First-principles data

NaNS2O4F2 [P21/c]
functional: r²SCAN
fluorine 2p occupation number per atom: 5.4
fluorine 2p band centre (filled states only, valence band top at zero): -4.79 eV

AgSc₂Y [P4mm, tetragonal]
functional: r²SCAN
colour parameter L*: 76
redness (a*): 2
b* coordinate in CIELAB colour space: 4
CIELAB chroma C*: 5

Tc₂GdP₂ [I4/mmm, tetragonal]
functional: r²SCAN
colour parameter L*: 73
redness (a*): -1
b* coordinate in CIELAB colour space: 5
CIELAB chroma C*: 5

Ta₂CrTe₆ [P1̄, triclinic]
functional: r2SCAN+rVV10
shear modulus μ: 17.8 GPa
elastic modulus: 43.8 GPa
Poisson ratio (ν): 0.23
density: 7.79 g/cm^3
bulk modulus (K): 25.7 GPa
universal elastic anisotropy (A_U): 1.7

CuInTeS [I212121]
functional: r2SCAN+rVV10
copper 3d occupation number per atom: 9.8
copper 3d band centre (filled states only, valence band top at zero): -2.07 eV
indium 5s occupation number per atom: 1.1
indium 5s band centre (filled states only, valence band top at zero): -6.65 eV
indium 5p occupation number per atom: 1.6
tellurium 5s occupation number per atom: 1.7

Y₄N₃ [I4/mmm, tetragonal]
functional: r²SCAN
formation energy per atom: -1.6 eV atom⁻¹

AlGe [Imm2, orthorhombic]
functional: r²SCAN
ε″ (interband, 3 eV): 20
ε″ (interband, 5 eV): 8.2

Nb2RuPdSn2 [I-42d]
functional: r²SCAN
zz component of the Nb electric-field-gradient tensor in its principal axis system: -3.33 ×10²¹ V/m²
asymmetry parameter η of the Nb EFG tensor: 0.79
magnitude of the Nb quadrupole coupling constant: 25.8 MHz
highest-frequency Nb NQR line: 4.08 MHz
zz component of the Ru electric-field-gradient tensor in its principal axis system: 1.26 ×10²¹ V/m²
asymmetry parameter η of the Ru EFG tensor: 0.00

PdPt3Cu2 [Fddd]
functional: r²SCAN
ε″ (interband, 0.5 eV): 139
ε″ (interband, 0.75 eV): 101
ε″ (interband, 1 eV): 81
ε″ (interband, 1.25 eV): 60
ε″ (interband, 1.5 eV): 39
ε″ (interband, 2 eV): 22

AuHf₃CN [P3̄m1, trigonal]
functional: r²SCAN
density of states at the Fermi energy: 0.28 per eV per atom

Al₂RbCsI₈ [R3̄, rhombohedral]
functional: r2SCAN+rVV10
average Bader charge of Cs: 0.86 e
average Bader charge of Rb: 0.85 e
average Bader charge of Al: 2.20 e
average Bader charge of I: -0.76 e

Ba3Pd9SbP2 [P-3m1]
functional: r²SCAN
colour parameter L*: 67
redness (a*): -4
b* coordinate in CIELAB colour space: 0.00
CIELAB chroma C*: 4